First-principles data

Task: estimate the r2SCAN meta-GGA result for Mg17Cd22Sb5N6 in P4/mmm, tetragonal.
Answer: crystallographic density Dx 6.44 g/cm^3, energy above the lowest-energy combination of other phases 44 meV/atom, cohesive energy per atom 2.27 eV atom⁻¹ and total density of states (TDOS) at EF 0.14 per eV per atom

Task: estimate the r2SCAN meta-GGA result for MnNiAs in Pnma, orthorhombic.
Answer: crystallographic density Dx 7.53 g/cm^3, energy above the lowest-energy combination of other phases 17 meV/atom, cohesive energy per atom 3.98 eV atom⁻¹ and total density of states (TDOS) at EF 0.24 per eV per atom

Q: What does r²SCAN+rVV10 give for LiIn2PTe2 in I-4m2, tetragonal?
A: The crystallographic density Dx is 4.85 g/cm^3, the energy above the lowest-energy combination of other phases is 20 meV/atom and the cohesive energy per atom is 3.17 eV atom⁻¹.

Q: What does r2SCAN meta-GGA give for BaPd3Au2 in P6/mmm, hexagonal?
A: The crystallographic density Dx is 11.47 g/cm^3, the energy above the lowest-energy combination of other phases is -10 meV/atom, the cohesive energy per atom is 4.04 eV atom⁻¹ and the total density of states (TDOS) at EF is 0.48 per eV per atom.

Task: estimate the r²SCAN+rVV10 result for Rb7Na3Er4(IO3)F21 in R3m, rhombohedral.
Answer: crystallographic density Dx 4.81 g/cm^3 and energy above the lowest-energy combination of other phases 43 meV/atom

Task: estimate the r²SCAN+rVV10 result for Zr3SeS5 in Pnma, orthorhombic.
Answer: crystallographic density Dx 4.05 g/cm^3, energy above the lowest-energy combination of other phases 14 meV/atom and cohesive energy per atom 5.75 eV atom⁻¹

Q: What does optB86b-vdW give for Sr3Ir in Cmcm, orthorhombic?
A: The crystallographic density Dx is 5.42 g/cm^3, the energy above the lowest-energy combination of other phases is 2 meV/atom and the total density of states (TDOS) at EF is 0.62 per eV per atom.

Task: estimate the r²SCAN+D4 result for Ga3AlTeSe3 in P3m1, trigonal.
Answer: crystallographic density Dx 4.76 g/cm^3 and energy above the lowest-energy combination of other phases 40 meV/atom

Q: What does r²SCAN+rVV10 give for Rb6Ag3O2 in P321, trigonal?
A: The crystallographic density Dx is 4.35 g/cm^3, the cohesive energy per atom is 2.33 eV atom⁻¹ and the total density of states (TDOS) at EF is 0.219 per eV per atom.

Q: What does r2SCAN meta-GGA give for Mg2Pt3O8 in R-3m?
A: The crystallographic density Dx is 8.29 g/cm^3, the energy above the lowest-energy combination of other phases is 27 meV/atom and the cohesive energy per atom is 4.67 eV atom⁻¹.

Q: What does r2SCAN meta-GGA give for Sc7Ge2N10 in P-3m1, trigonal?
A: The crystallographic density Dx is 4.55 g/cm^3, the energy above the lowest-energy combination of other phases is 124 meV/atom, the cohesive energy per atom is 5.93 eV atom⁻¹ and the total density of states (TDOS) at EF is 0.25 per eV per atom.

Q: What does r²SCAN+U give for MgTiWO6 in P42nm, tetragonal?
A: The crystallographic density Dx is 6.03 g/cm^3 and the energy above the lowest-energy combination of other phases is 47 meV/atom.

Task: estimate the r2SCAN meta-GGA result for BiHf4S3 in P-6m2, hexagonal.
Answer: crystallographic density Dx 11.23 g/cm^3, energy above the lowest-energy combination of other phases 96 meV/atom, cohesive energy per atom 5.81 eV atom⁻¹ and total density of states (TDOS) at EF 0.26 per eV per atom

Q: What does r²SCAN+rVV10 give for Si4BC4P in R3m?
A: The crystallographic density Dx is 3.15 g/cm^3, the energy above the lowest-energy combination of other phases is 60 meV/atom and the cohesive energy per atom is 6.29 eV atom⁻¹.

Task: estimate the r²SCAN+rVV10 result for rock-salt MgS in Fm-3m, cubic.
Answer: crystallographic density Dx 2.68 g/cm^3, energy above the lowest-energy combination of other phases -846 meV/atom and cohesive energy per atom 4.15 eV atom⁻¹
Measurements on it find a density of 2.68 g/cm³ (cubic, theoretical density) and a cohesive energy of 185 kcal/mol (six-coordinate structure).

Task: estimate the r2SCAN meta-GGA result for GdNbO3 in P21, monoclinic.
Answer: crystallographic density Dx 7.62 g/cm^3 and cohesive energy per atom 7.05 eV atom⁻¹